Computed values

When the point defect Cl$_{i}$ in Ta$_2$C (P$\bar{3}$m1, #164) (Cl_C plus the kicked-out C atom, p_HCl = p_H$_2$ = 1 bar, competing compounds not considered) is calculated with r²SCAN+rVV10 on rescaled r²SCAN geometries (remark: not checked against measurements; the lowest interstitial has a host atom off its site, which may take a high barrier to reach; in the undisturbed crystal it would dissolve less, bind to vacancies more strongly and perhaps move faster), the log₁₀ c$_{eq}$ (dissolved Cl atoms per host atom, T = 100 °C) is -78.7, the log₁₀ c$_{eq}$ (dissolved Cl atoms per host atom, T = 400 °C) is -45.8 and the log₁₀ c$_{eq}$ (dissolved Cl atoms per host atom, T = 800 °C) is -30.4.

When Cl trapped at a vacancy in W (Pm$\bar{3}$n, #223) (ground-state W site, vacancies at equilibrium, Cl$_2$ pressure 1 bar, ignoring compound formation) is calculated with RPBE on rescaled r²SCAN geometries (remark: not checked against measurements), the log₁₀ c$_{eq}$ (dissolved Cl atoms per host atom, T = 100 °C) is -68.0, the log₁₀ c$_{eq}$ (dissolved Cl atoms per host atom, T = 400 °C) is -39.5 and the log₁₀ c$_{eq}$ (dissolved Cl atoms per host atom, T = 800 °C) is -26.2.